DFT results

With r²SCAN+rVV10, we obtain for the (20-1) surface of Ag2HgSnTe2Se2 in C2 (remark: perhaps lowered by a distortion) a surface energy σ of 0.37 J m-2.

With r2SCAN meta-GGA, we obtain for the Mn-Co compound Mn2Co in I4/mmm, No. 139 a modulus of rigidity of 92 GPa and a Young's modulus (Y) of 221 GPa.

Calculations on ZrSn4O10 (zirconium tin oxide) in P-1, No. 2 with py-sc-fermi, on r²SCAN's energies with HSE06's band edges yield a log10 of the free electron concentration in cm⁻³ at 300 K of 17.1, an EC − EF at 300 K of 0.09 eV and a common logarithm of the dissolved donor density ND in atoms per cubic centimetre of 20.7.

Calculations on Bi3InTe4 (bismuth indium telluride) in Pm, No. 6 with r²SCAN+rVV10 yield a formation energy from the elements of -0.25 eV atom⁻¹.

Calculations on the (101) surface plane of PbGaO4B in Pnma, No. 62 with r2SCAN meta-GGA yield a surface energy σ of 0.71 J m-2.

Calculations on the (210) surface plane of wurtzite-derived orthorhombic zinc tin nitride in Pna21, No. 33 with r²SCAN+rVV10 yield a surface energy σ of 1.89 J m-2.

With r²SCAN+U, we obtain for Ni3ZnB4O10 in P1, No. 1 a modulus of rigidity of 58 GPa and a Young's modulus (Y) of 153 GPa.

With HSE06 hybrid DFT, we obtain for MgIn2Te4 in I-4 a calculated lowest direct bandgap of 2.02 eV and a calculated SOC-corrected band gap of 1.71 eV.

Calculations on the (112) surface plane of ZrPd5Si (zirconium palladium silicide) in P4/mmm, No. 123 (slab: large) with the study of adsorption in BEEF-vdW (on RPBE's structures) yield a BEEF-vdW error estimate for E_ads(O) of 0.17 eV.

Calculations on PtBiSb in P213 with r2SCAN meta-GGA yield a bulk modulus B of 103 GPa.

Calculations on InAsSe in Pbam with r²SCAN+rVV10 yield a calculated density of 5.51 g cm⁻³, an energy relative to competing phases of 21 meV per atom and a cohesive energy (E_coh) of 3.24 eV atom⁻¹.

With r2SCAN meta-GGA, we obtain for the Co-Ta-Ga compound Co2TaGa in Fm-3m, No. 225 a maximum on-site magnetic moment of 1.16 Bohr magnetons, a magnetization of 0.45 T, an absolute DOS spin polarization at EF of 100 % and a magnetic energy difference ΔE = E_other − EFM (lowest-energy other order) of 130 meV per magnetic atom.

With r²SCAN+U, we obtain for copper niobate in Pbcn, No. 60 a modulus of rigidity of 68 GPa and a Young's modulus (Y) of 175 GPa.

Calculations on HgAg2GeTeS3 in Cm, No. 8 with HSE06 with spin-orbit coupling yield a difference between the direct and fundamental band gaps (HSE06+SOC) of 0.06 eV and an Eg(HSE06) − Eg(HSE06+SOC) of 0.00 eV.

With RPBE, we obtain for the (100) surface plane of Zr-Ni-Sn compound ZrNi4Sn in F-43m, No. 216 a DFT-RPBE adsorption energy E_ads of O of -0.59 eV, an energy of adsorption of CO (GGA-RPBE) of -1.38 eV and a difference in adsorption energy (O minus CO) calculated with the RPBE functional of 0.79 eV.

Calculations on Zr5Sb3Se in P63/mcm, No. 193 with r²SCAN+rVV10 yield a net magnetic moment μ of 0.00 Bohr magnetons per atom.